We ran transition-state theory on rev-vdW-DF2//r²SCAN+rVV10 on the reaction O-H* + HfCp2Cl2 → O-Hf(C5H5)2Cl* + HCl (HfCp2Cl2 = dichlorobis(cyclopentadienyl)hafnium) at a full inhibitor layer of acetylacetone (enol) (bound by Hacac + OH* → C5H7O2* + H2O; 3.3 per nm²) on amorphous HfO2 with 6.7 OH per nm² (1.19 nm² cell, gas at 10 Pa) (remark: not checked against measurements; from a constrained structure, not a true saddle; one patch of a glass that a learned potential made; the final products' energy is unknown; with estimated vibrations) and found that its log10 of the net rate per site in s⁻¹, ignoring competing reactions (150 °C) is -36.8, its log10 of the net rate per site in s⁻¹, ignoring competing reactions (250 °C) is -29.9 and its log10 of the net rate per site in s⁻¹, ignoring competing reactions (350 °C) is -25.1.